Simulation summary

GGA-PBEsol gives Ga<sub>Ge</sub> in GeSiSn<sub>2</sub> (#166) (doped with 25% gallium) a lattice parameter along the a axis of 4.230 angstrom, a unit-cell edge length c of 42.77 angstrom, an average distance from the dopant site to its 4 nearest neighbors of 2.616 angstrom and a per-atom volume change ΔV/V<sub>0</sub> of -0.433 %.
GGA-PBE predicts that ZrNbC2 (R-3m) has an electronic DOS in a window of about ±0.4 eV centered on the Fermi energy of 0.305 states/eV per atom.